Calculated properties

AsTe5 (Cmmm) by r2SCAN+rVV10 → volume-normalised absorption cross-section of a small spherical particle in water over 400–700 nm 7.3 μm²/μm³, volume-normalised absorption cross-section of a small spherical particle in water over 700–1350 nm 1.3 μm²/μm³
RbZnO (Immm) by r2SCAN+rVV10 → bulk modulus 31 GPa